First-principles data

When a (100) film of Pt2GeSi (about 8 Å thick ({110} on the underlying tetragonal axes)) is calculated with DFT (PBE), the DOS within ~0.2 eV of EF is 0.287 states/eV per atom.
When a substitutional Ge impurity at the Al site (next to 2 Ag, 6 Al and 4 Cu) in monoclinic Al2CuAg (space group P2/m, #10) (with 12.5% germanium and +2.4% equibiaxial strain parallel to (001) in the ordered crystal's frame) is calculated with DFT (r2SCAN), the DOS within ~0.4 eV of EF is 0.320 states/eV per atom.
When the rhombohedral ordered KCl0.8Br0.2 (11-20) surface (space group R-3m, #166) (9.1 Å slab) is calculated with DFT (PBE), the electron affinity is 1.58 eV.
When Pd substituting for Au in AuCo2Sn (space group P-6m2) (25% Pd) is calculated with DFT (PBEsol), the lattice parameter a is 3.969 angstrom, the unit-cell parameter c is 4.662 angstrom, the average bond length at the dopant site (6 nearest neighbors) is 2.558 angstrom and the change in average atomic volume is -1.012 %.
We ran DFT-LDA on a neutral Hf-on-Ti antisite (site 2 of 2) in HfTi2WSi8 (space group Pm) (24-atom cell, from the pure elements) and found that its E_f is 0.27 eV.
We ran DFT (PBEsol) on a substitutional Ge impurity at the Sb site (site 5 of 5) in rhombohedral ordered Ga0.6In0.4Sb (space group R3m, #160) (5% Ge doping) and found that its lattice parameter a is 4.405 angstrom, its unit-cell parameter c is 54.55 angstrom, its average bond length at the dopant site (4 nearest neighbors) is 2.526 angstrom and its change in average atomic volume is -1.323 %.
When monoclinic Ga4P2NAs (space group Pm, #6) is calculated with revPBE+D3 (remark: doubtful: it includes the strain energy of another functional's geometry), the mixing enthalpy with respect to Pmm2 Ga4P3As and Pmm2 Ga4N3As is 63.92 meV/atom.
When orthorhombic MoW2Si6 (space group C222, #21) is calculated with DFT (PBE), the B0 is 216 GPa.
When orthorhombic Cd2Ni3Ti3Si (space group Amm2, #38) is calculated with DFT (r2SCAN) (remark: doubtful: the cell and its end members may not have kept one structure), the mixing enthalpy with respect to P-62m TiNiCd and P-62m TiNiSi is -33.76 meV/atom.
When the (010) surface of Nb2AsP (space group Imm2) (5.1 Å film) is calculated with DFT (PBEsol), the average nearest-neighbour interatomic distance is 2.497 angstrom, the extent of the slab's atomic coordinates along the surface normal is 3.403 angstrom and the shortest interatomic distance is 2.443 angstrom.
We ran DFT (PBEsol) on rhombohedral Ga4C (space group R-3m, #166) and found that its DOS within ~0.4 eV of EF is 0.287 states/eV per atom.
We ran DFT (PBEsol) on the monoclinic ordered Hf0.5Ti0.5Ge (010) surface (space group P2_1/m, #11) (11.4 Å slab) and found that its average nearest-neighbour interatomic distance is 2.578 angstrom, its extent of the slab's atomic coordinates along the surface normal is 9.801 angstrom and its shortest interatomic distance is 2.516 angstrom.